Calculated properties

low-density amorphous InGaZnO4 (4.75 g/cm³), In atom (bonded to 5 O; 2.84 Å from the defect) at an O vacancy (charge +2; the missing O was bonded to 2 In and 1 Ga; nearest metals Ga at 2.0 Å, In at 2.4 Å, Zn at 2.8 Å, Ga at 2.8 Å and In at 2.8 Å) by r2SCAN (remark: not checked against measurements; a learned potential made the glass; includes a lasting rearrangement of the glass; without the cell's charged background, about 0.2 eV higher per unit of positive charge; with the core hole its sign may differ) => initial-state In 1s core-level binding energy shift relative to the In average in the defect-free film 0.38 eV, ΔEB(In 1s, initial state) with respect to the same site in the defect-free cell 0.59 eV
amorphous In-Ga-Zn oxide (In:Ga:Zn = 3:1:2), In atom (bonded to 5 O and 1 H; to 5 O without the defect; 2.29 Å from the defect) at an O vacancy holding one H (charge +1; as H on metal; the missing O was bonded to 4 In; nearest metals In at 2.0 Å, In at 2.3 Å, In at 2.4 Å, In at 2.4 Å and In at 3.4 Å) by r2SCAN (remark: not checked against measurements; a learned potential made the glass; the structure isn't a minimum in HSE06; includes a lasting rearrangement of the glass; without the cell's charged background, about 0.2 eV higher per unit of positive charge; with the core hole its sign may differ) => initial-state In 1s core-level binding energy shift relative to the In average in the defect-free film 0.19 eV, ΔEB(In 1s, initial state) with respect to the same site in the defect-free cell -0.22 eV
non-crystalline In-Ga oxide of metal composition In:Ga = 1:1, In atom (bonded to 5 O; to 6 O without the defect; 3.95 Å from the defect) at interstitial H (charge -1; as a hydroxyl; nearest metals Ga at 2.4 Å, Ga at 2.4 Å, Ga at 2.6 Å, In at 2.9 Å and In at 3.1 Å) by r2SCAN (remark: not checked against measurements; a learned potential made the glass; it may ionize in a larger cell; metals trap two of the electrons, and in HSE06 such forms are almost never as stable as charge +1; includes a lasting rearrangement of the glass; without the cell's charged background, about 0.2 eV higher per unit of positive charge; with the core hole its sign may differ) => initial-state In 1s core-level binding energy shift relative to the In average in the defect-free film 0.13 eV, ΔEB(In 1s, initial state) with respect to the same site in the defect-free cell -0.09 eV
non-crystalline In-Zn oxide of metal composition In:Zn = 5:1, In atom (bonded to 5 O; 2.72 Å from the defect) at interstitial H (charge -1; as a hydroxyl; nearest metals In at 2.4 Å, In at 2.7 Å, In at 2.7 Å, In at 2.7 Å and In at 2.8 Å) by r2SCAN (remark: not checked against measurements; a learned potential made the glass; it may ionize in a larger cell; metals trap two of the electrons, and in HSE06 such forms are almost never as stable as charge +1; without the cell's charged background, about 0.2 eV higher per unit of positive charge; with the core hole its sign may differ) => initial-state In 1s core-level binding energy shift relative to the In average in the defect-free film -0.19 eV, ΔEB(In 1s, initial state) with respect to the same site in the defect-free cell -0.30 eV
amorphous InGaZnO_x (In/Ga/Zn molar ratio 3/1/1), In atom (bonded to 5 O; 3.61 Å from the defect) at an O vacancy holding one H (charge +1; as H on metal; the missing O was bonded to 1 In and 3 Zn; nearest metals Zn at 2.0 Å, Zn at 2.1 Å, Zn at 2.4 Å, In at 2.5 Å and In at 3.0 Å) by r2SCAN (remark: not checked against measurements; a learned potential made the glass; without the cell's charged background, about 0.2 eV higher per unit of positive charge; with the core hole its sign may differ) => initial-state In 1s core-level binding energy shift relative to the In average in the defect-free film 0.30 eV, ΔEB(In 1s, initial state) with respect to the same site in the defect-free cell 0.34 eV
amorphous InGaZnO_x (In/Ga/Zn molar ratio 4/1/1), In atom (with a share of the trapped electrons; neighbours O at 2.06, 2.10 and 2.16 Å; nearest metal In at 2.90 Å; 3.69 Å from the defect) at an O vacancy holding one H (charge -1; as H on metal; the missing O was bonded to 4 In; nearest metals In at 1.8 Å, In at 2.0 Å, In at 2.6 Å, In at 2.8 Å and In at 3.4 Å) by r2SCAN (remark: not checked against measurements; a learned potential made the glass; it may ionize in a larger cell; metals trap two of the electrons, and in HSE06 such forms are almost never as stable as charge +1; without the cell's charged background, about 0.2 eV higher per unit of positive charge; with the core hole its sign may differ) => initial-state In 1s core-level binding energy shift relative to the In average in the defect-free film 0.15 eV, ΔEB(In 1s, initial state) with respect to the same site in the defect-free cell 0.77 eV
non-crystalline In-Ga oxide of metal composition In:Ga = 1:2, In atom (bonded to 5 O; 3.34 Å from the defect) at interstitial H (charge -1; as H on metal; nearest metals In at 1.8 Å, Ga at 1.9 Å, Ga at 3.2 Å, In at 3.3 Å and Ga at 3.7 Å) by r2SCAN (remark: not checked against measurements; a learned potential made the glass; usually not the lowest form at this charge; without the cell's charged background, about 0.2 eV higher per unit of positive charge; with the core hole its sign may differ) => initial-state In 1s core-level binding energy shift relative to the In average in the defect-free film -0.23 eV, ΔEB(In 1s, initial state) with respect to the same site in the defect-free cell -0.04 eV
amorphous In2O3, In atom (bonded to 6 O; to 5 O without the defect; 3.65 Å from the defect) at an O vacancy holding two H (charge 0; as two H on metals; the missing O was bonded to 4 In; nearest metals In at 1.8 Å, In at 2.4 Å, In at 2.5 Å, In at 3.1 Å and In at 3.7 Å) by r2SCAN (remark: not checked against measurements; a learned potential made the glass; with the core hole its sign may differ) => initial-state In 1s core-level binding energy shift relative to the In average in the defect-free film -0.02 eV, ΔEB(In 1s, initial state) with respect to the same site in the defect-free cell -0.27 eV